Computed values

formula	space group	case	theory	hole mass (harmonic mean over directions) [m_e]
MgInAlO$_{4}$	Imma, #74	(001)-plane biaxial strain: -2.25%	r2SCAN+D3(BJ)	1.535